First-principles data

At the r²SCAN level, a Zn atom (bonded to 4 O; 2.59 Å from the defect) at interstitial H (charge +1; as a hydroxyl; nearest metals Ga at 2.5 Å, Zn at 2.6 Å, Zn at 2.7 Å, Ga at 2.8 Å and Zn at 3.0 Å) in Ga-Zn-O in the amorphous phase (Ga:Zn at. ratio 1:2) (remark: not checked against measurements; a learned potential made the glass; includes a lasting rearrangement of the glass; without the cell's charged background, about 0.2 eV higher per unit of positive charge; with the core hole its sign may differ) shows an initial-state chemical shift of the Zn 1s binding energy from its mean in the defect-free film of 0.33 eV and a defect-induced initial-state shift in the Zn 1s binding energy of the same atom of 0.06 eV.
According to r²SCAN, a Zn atom (bonded to 4 O; 3.47 Å from the defect) at interstitial H (charge +1; as a hydroxyl; nearest metals Ga at 2.5 Å, Zn at 2.6 Å, Zn at 2.9 Å, Zn at 2.9 Å and Zn at 3.0 Å) in Ga-Zn-O in the amorphous phase (Ga:Zn at. ratio 1:5) (remark: not checked against measurements; a learned potential made the glass; without the cell's charged background, about 0.2 eV higher per unit of positive charge; with the core hole its sign may differ) has an initial-state chemical shift of the Zn 1s binding energy from its mean in the defect-free film of -0.25 eV and a defect-induced initial-state shift in the Zn 1s binding energy of the same atom of 0.05 eV.
At the r²SCAN level, a Zn atom (bonded to 4 O; 3.80 Å from the defect) at interstitial H (charge -1; as H on metal; nearest metals Zn at 1.6 Å, In at 1.9 Å, Zn at 2.4 Å, Zn at 2.5 Å and Ga at 2.9 Å) in amorphous 2:1:3 indium-gallium-zinc oxide (remark: not checked against measurements; a learned potential made the glass; usually not the lowest form at this charge; without the cell's charged background, about 0.2 eV higher per unit of positive charge; with the core hole its sign may differ) shows an initial-state chemical shift of the Zn 1s binding energy from its mean in the defect-free film of 0.20 eV and a defect-induced initial-state shift in the Zn 1s binding energy of the same atom of 0.04 eV.
According to r²SCAN, a Zn atom (bonded to 4 O; 3.81 Å from the defect) at an O vacancy holding one H (charge +1; as H on metal; the missing O was bonded to 3 Ga; nearest metals Ga at 1.9 Å, Ga at 2.4 Å, Ga at 2.8 Å, Zn at 2.9 Å and Zn at 3.4 Å) in amorphous Ga-Zn oxide (Ga:Zn = 1:1) (remark: not checked against measurements; a learned potential made the glass; without the cell's charged background, about 0.2 eV higher per unit of positive charge; with the core hole its sign may differ) has an initial-state chemical shift of the Zn 1s binding energy from its mean in the defect-free film of 0.01 eV and a defect-induced initial-state shift in the Zn 1s binding energy of the same atom of 0.16 eV.